DFT results

We ran DFT-r2SCAN on an O atom (bonded to 1 In, 1 Ga and 1 Zn; to 1 In, 2 Ga and 1 Zn without the defect; 2.71 Å from the defect) at interstitial H (charge -1; as a hydroxyl; nearest metals Ga at 2.4 Å, Ga at 2.5 Å, Zn at 2.5 Å, Ga at 2.6 Å and In at 2.7 Å) in amorphous InGaZnO4 (cooled at 3 K/ps) (remark: not checked against measurements; a learned potential made the glass; metals trap two of the electrons, and in HSE06 such forms are almost never as stable as charge +1; includes a lasting rearrangement of the glass; without the cell's charged background, about 0.2 eV higher per unit of positive charge; with the core hole its sign may differ) and found that its initial-state O 1s binding-energy shift (relative to its element's mean in the defect-free film) is 0.15 eV and its initial-state O 1s binding-energy shift (relative to the same atom without the defect) is -0.32 eV.
When the gas-phase dissociation GaH(NH3)⁻ (in loosely held pieces) → GaH⁻ + NH3 is calculated with ωB97M-V//ωB97X-D3(BJ) (remark: not checked against measurements; the ion is at best metastable; a dipole-bound anion wouldn't show in this basis), the dissociation energy at 0 K is 0.20 eV.
When the gas-phase dissociative ionization e⁻ + BCl(OiPr) → B(OiPr)⁺ + Cl + 2 e⁻ is calculated with B2GP-PLYP-D3(BJ)//ωB97X-D3(BJ) (remark: not checked against measurements), the thermochemical threshold energy at 0 K is 11.58 eV.
When Ga12NiLu4 in Im-3m, no. 229 (at the r2SCAN equilibrium geometry) is calculated with r²SCAN + Boltzmann transport with a constant relaxation time (remark: this method missed its lab check on Hall coefficients for a constant mean free path; the mean Hall coefficient's sign depends on the scattering that is assumed), the ordinary weak-field Hall coefficient at 295 K (negative if electron-like) is -2.70 ×10⁻¹⁰ m³/C.
When the removal of one surface atom as PtCl4(g) on platinum (110) surface, bare before adsorption, with 6.9 × 10¹⁴ Cl atoms/cm² adsorbed (0.87 nm² slab cell) is calculated with r²SCAN+rVV10 (remark: not checked against measurements; an upper bound; its electronic state is in doubt; r2SCAN+rVV10's magnetism here may be an artefact), the removal energy (at the easiest site found, with any ligands taken from the surface) is 6.31 eV.
We ran DFT-r2SCAN on titanium-doped tetragonal-phase Hf0.5Zr0.5O2 (P42/nmc), doping level 3.12% of cation sites (cell and ions relaxed to zero stress, single Zr16Hf15TiO64 SQS cell) (remark: the same calculation in r2SCAN+rVV10 missed its lab check; functionals disagree widely) and found that its mean static permittivity (at fixed strain) is 73.5, its lowest principal static permittivity (at fixed strain) is 18.0, its middle principal static permittivity (at fixed strain) is 98.5 and its highest principal static permittivity (at fixed strain) is 103.9.
We ran r²SCAN+rVV10 on the reaction O-H* + MoOCl4 → O-MoCl4(OH)* on amorphous WO3 with an OH density of 4.1 nm⁻², as a model of native W oxide (in-plane cell area 1.46 nm²) (remark: not checked against measurements; one patch of a glass that a learned potential made; other bonds change too) and found that its reaction energy (from the separated reactants to the adsorbed products) is -0.30 eV.
We ran r²SCAN+rVV10 on the reaction HexSH → SH* + C6H13* (HexSH = hexanethiol) on bare (111) face of copper (in-plane cell area 0.88 nm²) (remark: crowded by its periodic images) and found that its Bader charge of the reacting Cu atom at the transition state is 0.11 e, its Bader charge of the reacting C atom at the transition state is -0.05 e and its Bader charge of the reacting S atom at the transition state is -0.32 e.
We ran HISS on oxygen vacancy (V_O) in amorphous gallium zinc oxide with Ga:Zn = 2:1 (mean value over the sites) (remark: a learned potential made the glass; not checked against measurements) and found that its transition level below conduction band (+2/0) is 0.82 eV, its transition level below conduction band (+2/0, after any downhill hop at each charge) is 0.68 eV and its transition level below conduction band (+2/0, with both charges kept at one site) is 0.89 eV.
When the etch step (*N)2(*NH)Si(OH) + HCOOH(g) → (*N)2Si(OCHO)(OH)···*NH2 (HCOOH adding across the Si-N back bond (to *NH)) on Si3N4(0001) (β phase) covered by NH2 at 6.0 per nm² and NH at 6.0 per nm² (1.50 nm² slab cell) is calculated with HSE06-D3(BJ)//r²SCAN+rVV10 (remark: not checked against measurements), the adsorption energy before reaction (negative if bound) is -0.78 eV.
When CH3OH adsorbed on Mo(110) precovered with 2.7 CH2CHCH2 per nm² (1.12 nm² cell) is calculated with optB88-vdW//rev-vdW-DF2 (remark: the same calculation in rev-vdW-DF2 missed its lab check on clean surfaces), the adsorption energy (negative if bound) is -0.70 eV and the change in adsorption energy from the clean surface (positive if weaker) is 0.17 eV.
When In at the Cu/rock-salt TaN coincidence interface (Cu(111) ∥ TaN(111), Ta-terminated) (one solute atom per 0.72 nm², with TaN strained -2.3% and -2.3% to fit a 13:9 surface-cell match at 13.9° rotation) is calculated with DFT-PBEsol (remark: the same calculation in r2SCAN missed its lab check; an idealized interface, with no sites tried inside the TaN; the partner has distorted; the conductor would break within itself first), the Rice-Wang change in the work of separation per solute atom (negative if embrittling) (solute on the TaN fracture surface) is -0.76 eV.